DFT results

Crystal  Case  Functional  Near-Fermi-level density of states (DOS, window half-width ≈ 0.2 eV) [states/eV per atom]  Mean Fermi speed [10⁵ m/s]  Relative enthalpy ΔH (vs. NiAs-type) [meV atom⁻¹]
WC-type MoC  at 10 GPa  r2SCAN meta-GGA  0.189  6.034  -189.5